We ran HSE06 (partly with r2SCAN force constants) + T-matrix and Boltzmann transport on Mn_In in rhombohedral ZnInGaO₄ (R3m) (ordered cell, q = +1, 3 unpaired spins, no phonon-electron scattering, n_def = 1e20 cm⁻³, isotropic average) (remark: the same calculation in r2SCAN missed its lab check on dopants that give free carriers; the defect's scattering is probably a little low; leaves out scattering by the defect's spin or reorientation; the change in the bonds probably reaches beyond the atoms calculated; the real, disordered material conducts heat much less well; probably a little high, from the phonon mesh) and found that its relative decrease in lattice thermal conductivity κL at 300 K is 10 % and its Δ(1/κ) at 300 K is 4.8 m K/kW.

When Feᵢ in ZnO (charge state +3, 5 unpaired electrons, free-carrier scattering neglected, defect concentration 1 × 10²⁰ cm⁻³, directionally averaged) is calculated with r2SCAN + T-matrix and Boltzmann transport (remark: this method missed its lab check on dopants that give free carriers; the defect's scattering is probably a little low; leaves out scattering by the defect's spin or reorientation), the relative decrease in lattice thermal conductivity κL at 300 K is 58 % and the Δ(1/κ) at 300 K is 29 m K/kW.

We ran r2SCAN + T-matrix and Boltzmann transport on Sn on As's site in zinc-blende GaAs (F-43m) (charge +1, 2 unpaired electrons, no free-carrier scattering, 1e20 defects/cm³) (remark: this method missed its lab check on dopants that give free carriers; the defect's scattering is probably a little low; leaves out scattering by the defect's spin or reorientation; rough, as its electronic state depends on the k-points; sensitive to a small gap between the defect's levels) and found that its relative decrease in lattice thermal conductivity κL at 300 K is 42 % and its Δ(1/κ) at 300 K is 17 m K/kW.

We ran PBEsol (partly with r2SCAN force constants) + T-matrix and Boltzmann transport on Ir_Ge in Ge (defects of charge -1 at 1 × 10²⁰ cm⁻³, no scattering by free electrons or holes) (remark: the same calculation in r2SCAN missed its lab check on dopants that give free carriers; rough, as its electronic state depends on the k-points; the host's gap nearly or wholly closes in this functional; the force constants are rough; sensitive to a small gap between the defect's levels) and found that its relative decrease in lattice thermal conductivity κL at 300 K is 67 % and its Δ(1/κ) at 300 K is 41 m K/kW.

We ran PBEsol (partly with r2SCAN force constants) + T-matrix and Boltzmann transport on Pd_Ga in beta-Ga₂O₃ (C2/m) (octahedrally coordinated Ga site, q = +1, defect density 1e20 cm⁻³, without phonon-carrier scattering, orientation-averaged) (remark: the same calculation in r2SCAN missed its lab check on dopants that give free carriers; the defect's scattering is probably a little low; probably a little high, from the phonon mesh) and found that its relative decrease in lattice thermal conductivity κL at 300 K is 5.6 % and its Δ(1/κ) at 300 K is 3.5 m K/kW.

We ran PBEsol (partly with r2SCAN force constants) + T-matrix and Boltzmann transport on Cu_Si in 4H-SiC (4H polytype, Si(h) site, q = -2, 1 unpaired electron, no phonon-carrier scattering, defect concentration 1×10²⁰ cm⁻³, directionally averaged) (remark: the same calculation in r2SCAN missed its lab check on dopants that give free carriers; the defect's scattering is probably a little low; leaves out scattering by the defect's spin or reorientation; rough, as its electronic state depends on the k-points; sensitive to a small gap between the defect's levels) and found that its relative decrease in lattice thermal conductivity κL at 300 K is 67 % and its Δ(1/κ) at 300 K is 4.8 m K/kW.

We ran PBEsol (partly with r2SCAN force constants) + T-matrix and Boltzmann transport on Bᵢ in GaN (charge state +1, free-carrier scattering neglected, defect concentration 1 × 10²⁰ cm⁻³, directionally averaged) (remark: the same calculation in r2SCAN missed its lab check on dopants that give free carriers; the defect's scattering is probably a little low) and found that its relative decrease in lattice thermal conductivity κL at 300 K is 51 % and its Δ(1/κ) at 300 K is 4.6 m K/kW.

When Fe on Al's site in AlSb (F-43m) (neutral, 5 unpaired electrons, 1e20 defects/cm³) is calculated with r2SCAN + T-matrix and Boltzmann transport (remark: this method missed its lab check; leaves out scattering by the defect's spin or reorientation), the relative decrease in lattice thermal conductivity κL at 300 K is 41 % and the Δ(1/κ) at 300 K is 11 m K/kW.